crystal; case; method; remark; ν̃_harm [cm⁻¹]
(101)-oriented alpha-cristobalite SiO2 with 4.9 Q3 Si-OH surface sites per nm²; band of the Si-O stretch of OH bonded to Al and Si (one mode per cell) at the reacting site before the step Al-O-H* + HfCl4 → Al-O-HfCl3* + HCl (earlier: AlMe3 monomer binds at O-H and loses Me as CH4, then H2O replaces the grafted group's Me with OH, releasing CH4 (twice)), 1.6 nm² surface cell; PBEsol; "such values missed their lab check in r2SCAN+rVV10; less sure, as it couples to atoms that were held"; 809